First-principles data

PBEsol gives ordered Cd0.5Hg0.5Se (P-4m2) a volume of 28.6 A^3/atom.
PBEsol gives Al2CuNi (P4/mmm) a lattice parameter a of 2.885 Å, a lattice parameter c of 5.887 Å, a ρ of 5.973 g/cm³ and an avg. NN distance rNN of 2.497 Å.